Calculated properties

As measured, CuSbS2 (Pnma) has an optical gap of 1.5 eV (surface oxidised to antimony oxide, optical measurements). When chalcostibite CuSbS2 [Pnma] (+1.6% biaxial strain in the (001) plane) is calculated with DFT-HSE06, the calculated bandgap energy is 1.47 eV. We ran DFT-PBE on WTiO₄ [P4̄2₁m] (+4.5% biaxial strain in the (001) plane) (remark: doubtful: the average over energy may be far from the value at the Fermi level itself, and can even change the other way) and found that its electronic DOS in a window of about ±0.4 eV centered on the Fermi energy is 0.422 states/eV per atom. We ran SCAN on W₂S₃Se [P3m1] (remark: doubtful: it includes the strain energy of another functional's geometry) and found that its enthalpy of formation is -0.76 eV/atom. When Au₄AgIn₂Sn [Pmm2] is calculated with DFT-r2SCAN, the longest Ag–neighbour distance in the first coordination sphere is 3.042 angstrom. We ran MACE-MPA-0 (machine-learned potential) on MnZnSe₂ [P3m1] and found that its average volume per atom is 24.9 A^3/atom. When AlBiFe₂O₆ [R3] is calculated with DFT-PBEsol, the unit cell dimension a is 5.198 angstrom, the c lattice constant is 13.86 angstrom, the mass per unit volume is 6.815 g/cm³, the nearest-neighbor distance averaged over all atoms is 1.965 angstrom, the minimum first-shell coordination distance d_min of O is 1.910 angstrom and the longest O–neighbour distance in the first coordination sphere is 2.122 angstrom. When TaMoSSe₃ [P3m1] is calculated with r²SCAN+rVV10, the electronic DOS in a window of about ±0.2 eV centered on the Fermi energy is 0.415 states/eV per atom. When WMo₃Te₈ [P6̄m2] is calculated with rVV10, the modulus of rigidity (Hill average) is 27.09 GPa, the E_VRH is 66.37 GPa, the C11 is 115.3 GPa, the C12 is 29.84 GPa and the C13 is 14.23 GPa. When TaP [P6₃/mmc] is calculated with DFT-PBE, the average volume per atom is 15.9 A^3/atom. We ran revPBE on Ag₂PbSiO₄ [P3̄m1] (at 4 GPa) and found that its electronic DOS in a window of about ±0.2 eV centered on the Fermi energy is 0.227 states/eV per atom. When a sheet of HfSTe (+0.75% biaxial strain in its plane) is calculated with DFT-r2SCAN (remark: doubtful), the IP is 5.81 eV. We ran DFT-PBEsol on WMn [Pm-3m] (remark: not the ground state) and found that its electronic DOS in a window of about ±0.2 eV centered on the Fermi energy is 1.504 states/eV per atom, its average Fermi velocity is 2.886 10⁵ m/s, its degree of spin polarisation around EF is 53.95 %, its largest atomic spin magnetic moment is 0.625 μ_B and its total-energy difference E − E_Cmmm is -14.98 meV/atom. When SnSi₁₁ [C2] (on the lattice of GeSi11) is calculated with GFN1-xTB (tight binding) (remark: doubtful: the gap is so narrow that the bands may be inverted), the electron effective mass m* is 0.34 m_0. When CuSi₃ [P6̄m2] is calculated with rSCAN (remark: doubtful), the electronic DOS in a window of about ±0.2 eV centered on the Fermi energy is 0.343 states/eV per atom and the average Fermi velocity is 10.42 10⁵ m/s. When RhIrAl2 [P4/mmm] is calculated with DFT-r2SCAN, the mass per unit volume is 10.89 g/cm³, the nearest-neighbor distance averaged over all atoms is 2.581 angstrom, the unit cell dimension a is 2.984 angstrom, the c lattice constant is 5.978 angstrom and the avg. NN distance at the Ir site (8 neighbors) is 2.596 angstrom. When BaAl₄ [I4/mmm] (+4.5% biaxial strain in the (001) plane, other dimensions held) is calculated with DFT (LDA), the nearest-neighbor distance averaged over all atoms is 2.893 angstrom, the minimum first-shell coordination distance d_min of Ba is 3.572 angstrom and the longest Ba–neighbour distance in the first coordination sphere is 3.645 angstrom. When Sr₂BiTaO₆ [R3̄] (+1% biaxial strain in the (0001) plane) is calculated with DFT-HSE06, the calculated bandgap energy is 3.38 eV. We ran DFT-r2SCAN on Pb₃SnTi₂O₉ [Cmmm] (at 1.5 GPa) and found that its calculated bandgap energy is 2.73 eV. When MgZnHf2O6 [R3] is calculated with DFT (LDA), the modulus of rigidity (Hill average) is 67.65 GPa, the E_VRH is 180.2 GPa, the C11 is 322.9 GPa, the C12 is 169.6 GPa and the C13 is 104.3 GPa. We ran PET-OMat-S (machine-learned potential) on Al₂NP [P3m1] (at 5 GPa) and found that its average volume per atom is 14.6 A^3/atom. When BaCaYAsO₆ [F4̄3m] is calculated with DFT-PBEsol, the calculated bandgap energy is 3.35 eV. When CrVCN [R3m] is calculated with SevenNet-0 (machine-learned potential), the average volume per atom is 8.7 A^3/atom. When Sn₂Si₃C₅ [P3m1] is calculated with PW91, the calculated min. direct gap is 1.958 eV. We ran DFT-PBE on Li2H2NCl [Pm] and found that its enthalpy of formation is -0.67 eV/atom. When HfNb₅Ti₄Si₆ [Amm2] is calculated with DFT-PBEsol, the electronic DOS in a window of about ±0.4 eV centered on the Fermi energy is 0.737 states/eV per atom. When SnS2 (berndtite, P-3m1) is measured, the density is 4.5 g/cm³ (synthetic). When SnS₂ [Pa3̄] is calculated with DFT-PBE, the unit cell dimension a is 6.391 angstrom, the mass per unit volume is 4.652 g/cm³ and the nearest-neighbor distance averaged over all atoms is 2.614 angstrom. We ran MACE-MPA-0 (machine-learned potential) on AuPd [P6₃/mmc] and found that its average volume per atom is 20.3 A^3/atom. We ran DFT-r2SCAN on HfZr₂TiO₈ [C222] (+0.8% uniaxial strain along [001]) and found that its wavenumber of the lowest-lying optical phonon at the Brillouin zone centre (negative if imaginary) is 98.28 cm-1. When SnSi₄C₅ [P3m1] (+3.38% shear strain between [1-100] and [11-20]) is calculated with DFT-r2SCAN, the electron effective mass m* is 0.34 m_0. We ran BLYP+SOC on AlSb [P63/mmc] (at 0.5 GPa) and found that its electronic DOS in a window of about ±0.2 eV centered on the Fermi energy is 0.391 states/eV per atom and its average Fermi velocity is 7.644 10⁵ m/s. We ran DFT-PBEsol on FePtNi₂ [Pmma] and found that its unit cell dimension a is 5.235 angstrom, its lattice parameter b is 3.544 angstrom, its c lattice constant is 5.158 angstrom, its mass per unit volume is 12.78 g/cm³, its nearest-neighbor distance averaged over all atoms is 2.465 angstrom and its minimum first-shell coordination distance d_min of Fe is 2.391 angstrom. We ran PW91 on AuIn [P3m1] and found that its average volume per atom is 24.2 A^3/atom.